Simulation summary

Nb8In in I4/mmm, (100) surface, 4.9 Å film by PBEsol (remark: doubtful) => DOS within ~0.2 eV of EF 1.075 states/eV per atom
CrNi₄ intermetallic in I4/m, (100) surface, 8.3 Å thick film by mBEEF (remark: doubtful) => DOS within ~0.2 eV of EF 1.312 states/eV per atom
BaCaAg₂Zn₂ intermetallic in P3̄m1, (112̄0) surface, 9.3 Å thick film by GAM => DOS within ~0.2 eV of EF 0.589 states/eV per atom
manganese rhodium germanide (Mn₂Rh₃Ge), slab model of the (010) surface, ca. 13 Å thick, in the ordered crystal's own setting by r²SCAN => DOS within ~0.2 eV of EF 0.444 states/eV per atom, spin polarization near EF 37.00 %, largest atomic spin magnetic moment 4.203 Bohr magnetons
RhSn₂ intermetallic in I4/mcm, (101) surface, 10.6 Å thick film by BEEF-vdW => DOS within ~0.2 eV of EF 0.584 states/eV per atom
MgTiTa intermetallic in P4/nmm by MS0 => DOS within ~0.2 eV of EF 0.858 states/eV per atom
Sc₂PtPd intermetallic in Fm3̄m by PBEsol => DOS within ~0.2 eV of EF 0.669 states/eV per atom, Fermi velocity averaged over the Fermi surface 5.643 10⁵ m/s
Ru6Pt in R-3m, (11-20) surface, 4.0 Å film by optB88-vdW (remark: doubtful) => DOS within ~0.2 eV of EF 1.334 states/eV per atom
ZrAg4 in Immm, (001) surface, 7.3 Å film by r2SCAN+SOC => DOS within ~0.2 eV of EF 0.447 states/eV per atom
Rh₂NiAl₄ intermetallic in R3̄m, (112̄0) surface, 10.3 Å thick film by HSEsol => DOS within ~0.2 eV of EF 0.328 states/eV per atom
tantalum iron germanide (TaFeGe) in P6̄2m by PBEsol => DOS within ~0.2 eV of EF 0.784 states/eV per atom, G_VRH 106.5 GPa, isotropic Young's modulus in the Voigt–Reuss–Hill (VRH) scheme 277.9 GPa, C11 365.6 GPa, C12 160.6 GPa, C13 183.8 GPa
Rh5Ni in P4/mmm, (110) surface, 3.8 Å film by HSE06 => DOS within ~0.2 eV of EF 1.426 states/eV per atom
RhCoZnAl intermetallic in F4̄3m by r²SCAN => DOS within ~0.2 eV of EF 0.369 states/eV per atom, Fermi velocity averaged over the Fermi surface 5.894 10⁵ m/s
Pd₃Ni intermetallic in I4/mmm by HSE03 (remark: doubtful: the run may have ended in a false, metastable or unconverged electronic or spin state) => DOS within ~0.2 eV of EF 0.658 states/eV per atom, spin polarization near EF -70.91 %, largest atomic spin magnetic moment 1.348 Bohr magnetons
V2Ru2Ga in Cmcm, (010) surface, 10.6 Å film by MS-PBEl => DOS within ~0.2 eV of EF 0.937 states/eV per atom
Ti₂Pt intermetallic in I4/mmm, (100) surface, 9.4 Å thick film by HSE06 => DOS within ~0.2 eV of EF 0.462 states/eV per atom
V₂MnPd₆ intermetallic in C2/m, (001) surface, 7.7 Å thick film by LDA (VWN) (remark: doubtful) => DOS within ~0.2 eV of EF 1.141 states/eV per atom, spin polarization near EF -14.17 %, largest atomic spin magnetic moment 3.712 Bohr magnetons
zirconium vanadium telluride (ZrV₂Te₆) in C2/m by rVV10 => DOS within ~0.2 eV of EF 0.695 states/eV per atom, spin polarization near EF 60.57 %, G_VRH 17.11 GPa, isotropic Young's modulus in the Voigt–Reuss–Hill (VRH) scheme 43.92 GPa, largest atomic spin magnetic moment 1.481 Bohr magnetons, Hill-averaged Poisson ratio 0.283
hexagonal C40 TiSi₂ by LDA => DOS within ~0.2 eV of EF 0.418 states/eV per atom
TiRh4Al5 in P4/mmm, (110) surface, 8.3 Å film by HISS => DOS within ~0.2 eV of EF 0.308 states/eV per atom
Y2Pd2Al in P4/mbm, (100) surface, 11.1 Å film by r2SCAN+SOC => DOS within ~0.2 eV of EF 0.607 states/eV per atom
IrCo4Al5 in P4/mmm by PBEsol => DOS within ~0.2 eV of EF 0.439 states/eV per atom, G_VRH 121.0 GPa, isotropic Young's modulus in the Voigt–Reuss–Hill (VRH) scheme 303.1 GPa, C11 318.7 GPa, C12 158.8 GPa, C13 134.5 GPa
La₂Ru₂Al intermetallic in Immm, (100) surface, 4.0 Å thick film by rev-vdW-DF2 => DOS within ~0.2 eV of EF 0.881 states/eV per atom
Hf₆CN₂ in P3̄1m, (112̄0) surface, 11.1 Å thick film by HISS => DOS within ~0.2 eV of EF 0.557 states/eV per atom
Pt2Pd3Zn2 in C2/m, (100) surface, 4.4 Å film by r²SCAN => DOS within ~0.2 eV of EF 0.991 states/eV per atom
titanium chromium aluminum carbide (TiCrAlC) in P6̄m2, (112̄0) surface, 4.4 Å thick film by r2SCAN+rVV10 => DOS within ~0.2 eV of EF 0.495 states/eV per atom
Ca₆ZnAl intermetallic in I4/mmm, (100) surface, 13.2 Å thick film by SG4 (remark: doubtful) => DOS within ~0.2 eV of EF 1.000 states/eV per atom
ScRhAu₂ intermetallic in I4/mmm by r²SCAN => DOS within ~0.2 eV of EF 0.339 states/eV per atom, Fermi velocity averaged over the Fermi surface 4.192 10⁵ m/s
cobalt gallium germanide (Co₄Ga₃Ge) in P4/mmm, (110) surface, 6.0 Å thick film by HSE12 => DOS within ~0.2 eV of EF 0.130 states/eV per atom, spin polarization near EF 64.64 %, largest atomic spin magnetic moment 1.840 Bohr magnetons
tantalum tungsten molybdenum nitride (Ta₂WMo₃N₄) in P4mm, (110) surface, 8.5 Å thick film by BEEF-vdW => DOS within ~0.2 eV of EF 0.434 states/eV per atom
ScIrAl₂ intermetallic, slab model of the (001) surface, ≈14-Å-thick layer with the outermost Al substituted by Tl, indices in the ordered crystal's lattice basis by r²SCAN => DOS within ~0.2 eV of EF 0.593 states/eV per atom
Sr2Fe2OSe2F2 in I4/mmm, (100) surface, 8.0 Å film by r²SCAN => DOS within ~0.2 eV of EF 0.140 states/eV per atom, spin polarization near EF -99.92 %, largest atomic spin magnetic moment 3.555 Bohr magnetons